DFT results

1. BaSrMnSnO6 (P3m1): hybrid DFT (HSE06) magnetization M 0.3 μ_B/atom
2. MnZnTe2, (10-10) film, about 11 Å thick, with S for the outermost Te: DFT (PBE) magnetization M 1.1 μ_B/atom
3. PdNi2 (P-3m1): revPBE magnetization M 0.6 μ_B/atom
4. CoPt (R-3m): DFT (r2SCAN) magnetization M 1.1 μ_B/atom; vs experiment: CoPt (tetragonal, P4/mmm): saturation moment per atom 1.18 μB (low temperature)
5. delafossite AgCrO2 (R-3m), (10-10) surface plane, film thickness 5.2 Å: optB88-vdW (remark: not the ground state) magnetization M 0.7 μ_B/atom
6. RuCo5 (C2/m), (100) surface, 18.3 Å film: DFT (PBEsol) magnetization M 1.3 μ_B/atom
7. CoCu (P-6m2), (11-20) surface plane, film thickness 7.4 Å: PW91 magnetization M 0.8 μ_B/atom
8. Co3Cu2 (C2/m): DFT (PBE) magnetization M 1.0 μ_B/atom
9. TiVO4 (Cmmm): PW91 magnetization M 0.2 μ_B/atom
10. Fe3Co2Ni (Cmmm), (010) surface plane, film thickness 11.7 Å: r2SCAN+rVV10 magnetization M 2.2 μ_B/atom
11. CoNiB (Ima2): DFT (PBE) magnetization M 0.2 μ_B/atom
12. 2H-BaMnO3 (P63/mmc): DFT (r2SCAN) magnetization M 0.6 μ_B/atom
13. HfVO4 (Cmmm), (100) surface plane, film thickness 6.5 Å: DFT (PBE) magnetization M 0.2 μ_B/atom
14. Cu5As2O10 (P-1): DFT (PBEsol) magnetization M 0.2 μ_B/atom
15. SnTaVS6 (P312), ultrathin sheet, 1L: PBE+D3(BJ) magnetization M 0.2 μ_B/atom
16. BaMnAu2 (P4/mmm), (110) surface plane, film thickness 7.3 Å: RPBE magnetization M 1.1 μ_B/atom